GaEt3 adsorbed on Si(100)-(2×1), with one H on each dimer atom, undissociated, 0.85 molecules/nm² | r²SCAN+rVV10 | shortest Ga-H bond length between adsorbate and surface: 2.06 angstrom | largest change in Ga-C bond length on adsorption: 0.014 angstrom
decomposition of adsorbed CC(O)O to adsorbed CO2 and adsorbed atomic carbon on the Ir(111) surface | harmonic transition-state theory on optB88-vdW//rev-vdW-DF2 (remark: the same calculation in rev-vdW-DF2 missed its lab check on barriers) | log10(k1/s⁻¹), forward step, T = 200 °C: 8.3 | log10(k1/s⁻¹), forward step, T = 300 °C: 9.2 | log10(k1/s⁻¹), forward step, T = 400 °C: 9.9 | log10 of the reverse rate coefficient in s⁻¹ per surface site at 300 °C, for unit coverages of the reacting species: 4.4
MeCN adsorbed on hydroxylated α-Al2O3(0001), with 15.3 bridging OH per nm², undissociated, 0.73 molecules/nm² | RPBE-D3//r²SCAN+rVV10 (remark: not checked against measurements) | adsorption energy (negative if bound): -0.50 eV
amorphous multicomponent oxide with In, Ga and Zn cations in a mole ratio of 2:2:1, O atom (bonded to 2 In, 1 Ga and 1 Zn; 3.26 Å from the defect) at interstitial H (charge -1; as a hydroxyl; nearest metals Zn at 2.5 Å, Ga at 2.5 Å, In at 2.8 Å, Zn at 2.8 Å and In at 3.0 Å) | HSE06 on r²SCAN geometries (remark: such values missed their lab check; a learned potential made the glass; metals trap two of the electrons, and in HSE06 such forms are almost never as stable as charge +1) | ¹⁷O quadrupolar coupling constant C_Q: 3.44 MHz